At the DD-RSH-CAM level, the point defect W_Zr in rhombohedral Pb2ZrTiO6 (PZT 50/50) in R3m shows a zero-phonon line energy E_ZPL for capture of a hole by the defect with charge +1 of 3.15 eV, a Franck-Condon shift dFC for capture of a hole by a center of charge +1 of 1.12 eV, an average phonon energy ⟨ħω⟩ for hole trapping at a defect of charge +1 of 76 meV, a classical nonradiative hole-trapping barrier (defect charge +1 before capture) of 0.92 eV, a luminescence band maximum for radiative capture of a hole by the defect with charge +1 of 2.03 eV and a photoluminescence linewidth at room temperature for recombination of a valence-band hole with the defect in charge state +1 of 0.72 eV.

At the r2SCAN with HSE06 band edges level, the point defect C_i in diamond cubic silicon in Fd-3m (remark: a lower state may be missing) shows a zero-phonon line for electron capture in charge state +1 of 0.69 eV, a relaxation energy for electron capture in charge state +1 of 0.14 eV, a mean energy of the phonons coupled to electron capture by a center of charge +1 of 53 meV, a lower bound on the HR factor for electron capture at charge +1 of 2.6, a configuration-coordinate crossing-point barrier for electron capture by the +1 charge state of 0.58 eV and a full width at half maximum of the emission band at room temperature for electron capture at charge +1 of 0.23 eV.

According to r2SCAN with HSE06 band edges, the point defect Cu_i in ferroelectric lithium niobate (remark: a lower state may be missing; the guest may have taken a host atom's site) has a zero-phonon line energy E_ZPL for capture of a hole by the defect with charge +1 of 2.93 eV, a Franck-Condon shift dFC for capture of a hole by a center of charge +1 of 1.08 eV, an average phonon energy ⟨ħω⟩ for hole trapping at a defect of charge +1 of 47 meV, a Huang–Rhys factor (lower bound) for hole capture in the +1 charge state of 23.2, a classical nonradiative hole-trapping barrier (defect charge +1 before capture) of 0.79 eV and a photoluminescence linewidth at room temperature for recombination of a valence-band hole with the defect in charge state +1 of 0.62 eV.

According to r2SCAN+rVV10 with HSE06 band edges, the point defect Ta_i in cubic aluminum antimonide (remark: a lower state may be missing) has a zero-phonon line energy E_ZPL for capture of a hole by the defect with charge 0 of 1.06 eV, a Franck-Condon shift dFC for capture of a hole by a center of charge 0 of 0.13 eV, an average phonon energy ⟨ħω⟩ for hole trapping at a defect of charge 0 of 31 meV, a Huang–Rhys factor (lower bound) for hole capture in the 0 charge state of 4.1, a classical nonradiative hole-trapping barrier (defect charge 0 before capture) of 1.72 eV and a photoluminescence linewidth at room temperature for recombination of a valence-band hole with the defect in charge state 0 of 0.20 eV.

At the HSE06 hybrid DFT level, interstitial Ni in wurtzite GaN in P63mc (remark: a lower state may be missing; this method missed its lab check on levels) shows a zero-phonon line for electron capture in charge state +2 of 1.94 eV, a relaxation energy for electron capture in charge state +2 of 0.82 eV, a mean energy of the phonons coupled to electron capture by a center of charge +2 of 62 meV, a configuration-coordinate crossing-point barrier for electron capture by the +2 charge state of 0.38 eV, a vertical emission energy for radiative electron capture by the +2 state of 1.12 eV and a full width at half maximum of the emission band at room temperature for electron capture at charge +2 of 0.58 eV.

According to HSE06 hybrid DFT, the point defect Mn_i in polar orthorhombic zirconia (remark: a lower state may be missing; this method missed its lab check on levels) has a zero-phonon line for electron capture in charge state +3 of 2.97 eV, a relaxation energy for electron capture in charge state +3 of 1.54 eV, a mean energy of the phonons coupled to electron capture by a center of charge +3 of 75 meV, a lower bound on the HR factor for electron capture at charge +3 of 20.4, a configuration-coordinate crossing-point barrier for electron capture by the +3 charge state of 0.33 eV and a vertical emission energy for radiative electron capture by the +3 state of 1.43 eV.

At the DD-RSH-CAM level, the point defect Ge_W in 2H-tungsten disulfide shows a zero-phonon line energy E_ZPL for capture of a hole by the defect with charge -2 of 0.92 eV, a Franck-Condon shift dFC for capture of a hole by a center of charge -2 of 0.04 eV, a luminescence band maximum for radiative capture of a hole by the defect with charge -2 of 0.88 eV and a photoluminescence linewidth at room temperature for recombination of a valence-band hole with the defect in charge state -2 of 0.11 eV.

According to r2SCAN with HSE06 band edges, the point defect Cl_i in bixbyite scandium oxide (remark: a lower state may be missing) has a zero-phonon line for electron capture in charge state 0 of 3.88 eV, a relaxation energy for electron capture in charge state 0 of 1.46 eV, a mean energy of the phonons coupled to electron capture by a center of charge 0 of 55 meV, a lower bound on the HR factor for electron capture at charge 0 of 26.4, a configuration-coordinate crossing-point barrier for electron capture by the 0 charge state of 1.00 eV and a full width at half maximum of the emission band at room temperature for electron capture at charge 0 of 0.75 eV.

According to DD-RSH-CAM, the point defect F_O in rhombohedral barium titanate in R3m (remark: this method missed its lab check on levels) has a zero-phonon line energy E_ZPL for capture of a hole by the defect with charge 0 of 3.87 eV, a Franck-Condon shift dFC for capture of a hole by a center of charge 0 of 1.45 eV, an average phonon energy ⟨ħω⟩ for hole trapping at a defect of charge 0 of 77 meV, a Huang–Rhys factor (lower bound) for hole capture in the 0 charge state of 19.0, a classical nonradiative hole-trapping barrier (defect charge 0 before capture) of 1.01 eV and a luminescence band maximum for radiative capture of a hole by the defect with charge 0 of 2.42 eV.

According to HSE06 hybrid DFT, the point defect P_In in cubic In3AlAs4 in P-43m (ordered alloy) has a zero-phonon line energy E_ZPL for capture of a hole by the defect with charge +1 of 0.70 eV, a Franck-Condon shift dFC for capture of a hole by a center of charge +1 of 0.23 eV, an average phonon energy ⟨ħω⟩ for hole trapping at a defect of charge +1 of 24 meV, a Huang–Rhys factor (lower bound) for hole capture in the +1 charge state of 9.6, a classical nonradiative hole-trapping barrier (defect charge +1 before capture) of 0.24 eV and a luminescence band maximum for radiative capture of a hole by the defect with charge +1 of 0.47 eV.

At the r2SCAN with HSE06 band edges level, the point defect Mo_i in hafnon (hafnium silicate) (remark: a lower state may be missing) shows a zero-phonon line energy E_ZPL for capture of a hole by the defect with charge +1 of 4.11 eV, a Franck-Condon shift dFC for capture of a hole by a center of charge +1 of 0.98 eV, an average phonon energy ⟨ħω⟩ for hole trapping at a defect of charge +1 of 71 meV, a Huang–Rhys factor (lower bound) for hole capture in the +1 charge state of 13.7, a classical nonradiative hole-trapping barrier (defect charge +1 before capture) of 2.51 eV and a photoluminescence linewidth at room temperature for recombination of a valence-band hole with the defect in charge state +1 of 0.66 eV.

At the r2SCAN with HSE06 band edges level, Bi on P's site in GaAl3P4 in P-43m (an ordered alloy) shows a zero-phonon line for electron capture in charge state +1 of 1.99 eV, a relaxation energy for electron capture in charge state +1 of 0.21 eV, a mean energy of the phonons coupled to electron capture by a center of charge +1 of 34 meV, a lower bound on the HR factor for electron capture at charge +1 of 6.2, a configuration-coordinate crossing-point barrier for electron capture by the +1 charge state of 3.79 eV and a full width at half maximum of the emission band at room temperature for electron capture at charge +1 of 0.26 eV.

According to DD-RSH-CAM, Sb on Al's site in GaAl7N8 in Cm (an ordered alloy, on the 4b site with 4 N neighbours at a mean 1.89 Å) (remark: a charge may not be stable) has a zero-phonon line energy E_ZPL for capture of a hole by the defect with charge +1 of 3.75 eV, a Franck-Condon shift dFC for capture of a hole by a center of charge +1 of 1.20 eV, an average phonon energy ⟨ħω⟩ for hole trapping at a defect of charge +1 of 72 meV, a Huang–Rhys factor (lower bound) for hole capture in the +1 charge state of 16.7, a classical nonradiative hole-trapping barrier (defect charge +1 before capture) of 1.35 eV and a luminescence band maximum for radiative capture of a hole by the defect with charge +1 of 2.55 eV.

According to DD-RSH-CAM, the point defect Ti_i in alpha-gallium oxide in R-3c (remark: a lower state may be missing; the guest may have taken a host atom's site; this method missed its lab check on levels) has a zero-phonon line energy E_ZPL for capture of a hole by the defect with charge +3 of 4.18 eV, a Franck-Condon shift dFC for capture of a hole by a center of charge +3 of 1.98 eV, a luminescence band maximum for radiative capture of a hole by the defect with charge +3 of 2.20 eV and a photoluminescence linewidth at room temperature for recombination of a valence-band hole with the defect in charge state +3 of 0.88 eV.

At the r2SCAN+rVV10 with HSE06 band edges level, the point defect C_Ge in cristobalite-like germanium diselenide in I-42d (remark: the carriers may be the host's own) shows a zero-phonon line energy E_ZPL for capture of a hole by the defect with charge -2 of 1.78 eV, a Franck-Condon shift dFC for capture of a hole by a center of charge -2 of 0.49 eV, an average phonon energy ⟨ħω⟩ for hole trapping at a defect of charge -2 of 16 meV, a classical nonradiative hole-trapping barrier (defect charge -2 before capture) of 0.83 eV and a photoluminescence linewidth at room temperature for recombination of a valence-band hole with the defect in charge state -2 of 0.38 eV.

According to DD-RSH-CAM, the point defect Ag_W in 2H-tungsten diselenide (remark: a lower state may be missing) has a zero-phonon line for electron capture in charge state 0 of 0.91 eV, a relaxation energy for electron capture in charge state 0 of 0.10 eV, a mean energy of the phonons coupled to electron capture by a center of charge 0 of 22 meV, a lower bound on the HR factor for electron capture at charge 0 of 4.7, a configuration-coordinate crossing-point barrier for electron capture by the 0 charge state of 1.60 eV and a vertical emission energy for radiative electron capture by the 0 state of 0.81 eV.